Calculated properties

hcp Cd, (0001) plane strained biaxially by -3% | PBEsol (remark: doubtful: the k-mesh, or the interpolation on it, may be too coarse) | length of lattice vector c 5.696 Å | ρ 9.393 g/cm^3 | distance from cadmium to the furthest atom in its first coordination sphere 3.286 Å | ε_zz (z normal to the (0001) plane) 1.201 %; vs experiment: unstrained Cd (P63/mmc): a = 2.979, c = 5.617 Å (293 K), density = 8.6 g/cm³ (298 K, rounded value)